Crystal & Space group & Case & Functional & Result & measured \\
\hline
SrBi2O6 & P-31m & +3% uniaxial strain along [0001], other dimensions held & PBEsol & calculated band gap 1.3 eV & unstrained SrBi2O6 (P-31m): optical gap 2.0 eV (diffuse reflectance) \\
CdZnO2 & P3m1 & +1.2% biaxial strain in the (0001) plane & PBEsol & frequency of the lowest Γ-point optical mode (negative values denote imaginary frequencies) 65.09 cm-1 & - \\